Simulation summary

Task: estimate the r2SCAN+U result for DyCuTe2O6Cl (P2_1/c).
Answer: average net Bader charge per Dy atom 2.29 e, average net Bader charge per Cu atom 1.23 e, average net Bader charge per Te atom 2.37 e, average net Bader charge per Cl atom -0.74 e and average net Bader charge per O atom -1.25 e